DFT results

When PdV<sub>2</sub> [Fd-3m, no. 227] is calculated with PBEsol, the calculated energy gap is 0.0 eV. When FeLiCl<sub>6</sub> [P-1, no. 2] (in the unit cell of LiRuCl<sub>6</sub>) is calculated with optPBE-vdW, the maximum spin magnetic moment on a single atom is 2.157 μ_B. When AgSr [Pm-3m, no. 221] (in the unit cell of SrMg) is calculated with HSE06, the density of states within about 0.2 eV of the Fermi energy is 0.802 states/eV per atom and the mean carrier speed at the Fermi energy is 6.164 10⁵ m/s. We ran MACE-MPA-0 (machine-learned potential) on Ag<sub>2</sub>V [Cmcm, no. 63] (remark: not the ground state) and found that its frequency of the lowest Γ-point optical mode (negative values denote imaginary frequencies) is 72.49 cm⁻¹. We ran LDA on NiTiSi<sub>4</sub> [P4/mmm, no. 123] (ε<sub>biax</sub> = +1.6% in the (100) plane, all other strains zero) and found that its calculated energy gap is 0.0 eV. When PtLa<sub>2</sub>CaSr [P4/mmm, no. 123] is calculated with vdW-DF-cx, the density of states within about 0.2 eV of the Fermi energy is 1.073 states/eV per atom. When ZnAg<sub>2</sub>Sr [R3m, no. 160] is calculated with rMS-RPBEl, the E<sub>f</sub> is -0.2 eV atom⁻¹. We ran r²SCAN on SnZnCu<sub>2</sub>SeS<sub>3</sub> [Cm, no. 8] and found that its calculated density is 4.905 g/cm^3, its average nearest-neighbor distance ⟨d<sub>NN</sub>⟩ is 2.336 Å, its unit-cell edge length a is 7.759 Å, its b is 7.720 Å, its unit-cell parameter c is 5.497 Å and its lattice parameter β (conventional cell) is 90.21 °. When Co4HfNbSi4 [Cmmm] (on the lattice of Co4HfZrSi4) is calculated with HSE06, the density of states within about 0.2 eV of the Fermi energy is 0.315 states/eV per atom. We ran HSE06 on HfSeTe [P3m1, no. 156] (remark: doubtful) and found that its calculated energy gap is 0.3 eV. We ran PBEsol on orthorhombic Ga<sub>2</sub>Se<sub>3</sub> [Imm2, no. 44] and found that its frequency of the lowest Γ-point optical mode (negative values denote imaginary frequencies) is 45.06 cm⁻¹, its average lattice thermal conductivity at 300 K is 5.481 W/(m·K) and its average κ<sub>L</sub> at 300 K (isotopically pure) is 5.630 W/(m·K). In the lab, Ga2Se3 (phase not stated) shows a thermal conductivity of 0.005 W/(cm K) (298 K, lattice part). We ran HSE06 on LaAg2Al2 [I4/mmm] and found that its E<sub>f</sub> is -0.4 eV atom⁻¹.